DFT results

Q: What does PBEsol give for a (0001) slab of Ta-Ni compound TaNi3 (P6_3/mmc, hexagonal) (8.5 Å film)?
A: The density of states within about 0.2 eV of the Fermi energy is 0.665 states/eV per atom.

Q: What does r2SCAN+SOC give for the (100) surface of V4WRu (Cmmm) (10.5 Å film)?
A: The density of states within about 0.2 eV of the Fermi energy is 0.837 states/eV per atom.

Task: estimate the r2SCAN+SOC result for a (001) slab of Ag-Zn-Ga compound Ag2Zn3Ga2 (C2/m, monoclinic) (19.6 Å film).
Answer: density of states within about 0.2 eV of the Fermi energy 0.297 states/eV per atom

Q: What does r2SCAN give for the (110) surface of NbPt4Pd2 (C2/m) (10.7 Å film)?
A: The density of states within about 0.2 eV of the Fermi energy is 0.645 states/eV per atom.

Task: estimate the PBEsol result for hafnium titanium nitride (HfTiN) (C2/m, monoclinic).
Answer: density of states within about 0.2 eV of the Fermi energy 0.671 states/eV per atom, Voigt–Reuss–Hill shear modulus 92.47 GPa, E_Hill 237.6 GPa, polycrystalline Poisson's ratio ν (Hill average) 0.284, longitudinal sound velocity vl (polycrystalline) 5.611 km s⁻¹ and polycrystalline shear wave velocity 3.079 km s⁻¹

Q: What does HSE06 give for a (10-10)-cut slab of Sr-Pd-Sn-Bi compound Sr3PdSn3Bi2 (about 14 Å thick (on the ordered crystal's own axes), with Ba for the outermost Sr)?
A: The density of states within about 0.2 eV of the Fermi energy is 0.273 states/eV per atom.

Q: What does HSE06 give for a (010) slab of zirconium tantalum molybdenum carbide (Zr2Ta2MoC5) (Imm2, orthorhombic) (9.0 Å film)?
A: The density of states within about 0.2 eV of the Fermi energy is 0.244 states/eV per atom.

Q: What does PBEsol give for a (010) slab of Mg-Pt-Pd compound Mg2PtPd3 (Cmmm, orthorhombic) (6.1 Å film)?
A: The density of states within about 0.2 eV of the Fermi energy is 0.849 states/eV per atom.

Q: What does SCAN+rVV10 give for the (100) surface of In2Te (Cmcm) (4.3 Å film) (remark: doubtful)?
A: The density of states within about 0.2 eV of the Fermi energy is 0.308 states/eV per atom.

Q: What does r2SCAN give for the V-Ru compound V7Ru (I4/mmm, tetragonal)?
A: The density of states within about 0.2 eV of the Fermi energy is 1.095 states/eV per atom.

Q: What does HSE06 give for a (100)-cut slab of Ru-Rh compound RuRh3 (about 8 Å thick)?
A: The density of states within about 0.2 eV of the Fermi energy is 1.167 states/eV per atom.

Q: What does PBEsol give for double perovskite MgLa2IrO6(010) (8.4 Å film)?
A: The density of states within about 0.2 eV of the Fermi energy is 0.367 states/eV per atom, the near-EF spin polarization is -69.48 % and the largest on-site spin moment is 0.465 μB.